r²SCAN ΔSCF on r²SCAN+rVV10 geometries run on surface-hydroxylated m-HfO2(-111) (2.3 OH_t and 2.3 OH_br per nm²), surface Hf atom (bonded to 6 O, and to N of the adsorbate; 1.8 Å below the adsorbate-free surface's top heavy atom) beside intact adsorbed N2H4, coverage 0.76 per nm² (remark: its lab check passed, but had no case like this; less sure for a transition metal in a compound) finished: binding energy offset of the hafnium 4f7/2 photoemission peak from the substrate's own peak = 0.06 eV, Hf 4f7/2 XPS shift due to initial-state effects, measured from the substrate's own peak = -0.01 eV, final-state component of the Hf 4f7/2 CLS (referenced to the substrate line) = 0.07 eV
r²SCAN with HSE06 band edges run on bixbyite indium oxide [#206], vanadium dopant on an In site, on the 24d site with 6 O neighbours at a mean 2.19 Å, in the growth that favours it most, with chemical potentials relative to the elements of -2.06 eV for V and -0.02 eV for In (remark: not checked against measurements) finished: E_f(q = +2, EF = E_VBM) = -4.27 eV, formation energy with the Fermi level at midgap = -1.67 eV
PBE0-D3(BJ)/SMD//B3LYP-D4 with no outer waters run on aqueous conversion of [Ti(C5H7NO4)(OH)2(H2O)] (distorted octahedral, singlet, ligand bound by 1 amine N and 2 carboxyl O) to [TiO(C5H8NO4)(OH)(H2O)2] (trigonal bipyramidal, singlet, ligand bound by 1 carboxyl O, protonated at amine N), balanced by liquid water; ligand, in any protonation state: L-glutamate (remark: not checked against measurements) finished: standard Gibbs energy change (ΔG°, 25 °C) = 20.4 kJ mol⁻¹
rev-vdW-DF2 run on the reaction CH3C(O)2CHC(CH3)O* → CH3C(CH)O* + CH3C(O)O* on Mo(321) finished: length of the breaking C-C bond at the TS = 2.12 Å, abs(ν_imag) at the TS, rigid slab = 244 1/cm, total net Bader charge of the adsorbed species in the TS geometry = -2.10 e, ZPE(TS) − ZPE(reactant state) = -0.09 eV